Computed values

Compound  Space group  Functional  Result
HfZn2Si  P4/mmm, #123  r2SCAN  450 nm reflectance 57 %; 550 nm reflectance 52 %; 633 nm reflectance 52 %; 650 nm reflectance 51 %
VPdAsO  P4/nmm, #129  r2SCAN  principal EFG component Vzz at the V site 3.85 ×10²¹ V/m²; EFG asymmetry parameter η at the V site 0.00; V quadrupolar coupling magnitude 4.84 MHz; highest nuclear quadrupole resonance frequency of vanadium 1.04 MHz; principal EFG component Vzz at the As site -10.3 ×10²¹ V/m²; EFG asymmetry parameter η at the As site 0.00
Cs2ZnBr4  P21/m, #11  r2SCAN+rVV10  electron DOS mass mde 0.39 m0; NC (300 K) 6.1e+18 cm⁻³; energy separation to the next conduction band 0.90 eV; effective mass of holes 1.2 m0; mdh* 3.2 m0; Nv at 300 K 1.4e+20 cm⁻³
CsRbNaSb  P-3m1, #164  r2SCAN+rVV10  mean Bader basin volume V_Bader of Cs 43.2 Å^3; mean Bader basin volume V_Bader of Rb 33.7 Å^3; mean Bader basin volume V_Bader of Na 14.5 Å^3; mean Bader basin volume V_Bader of Sb 75.7 Å^3
CsScSnCl6  P312, #149  r2SCAN+rVV10  linear pressure coefficient of Eg -120 meV/GPa; theoretical band gap volume deformation potential 1.52 eV; bulk modulus B 12.7 GPa
RbK2TiBr6  P1  r2SCAN+U+rVV10  effective mass mn* for electrons 5° away from the c axis 13 m0; effective mass of electrons at an angle of 10° to the crystallographic b axis 25 m0; me* at 11° from the (100) plane normal 48 m0
Li2GeMoN4  I-4, #82  r2SCAN shifted to the HSE06 gap  ordinary refractive index at 589 nm 2.51; c-axis refractive index at 589 nm 2.60
NdMg2Ag  Fm-3m, #225  r2SCAN  density of states at the Fermi energy 0.38 per eV per atom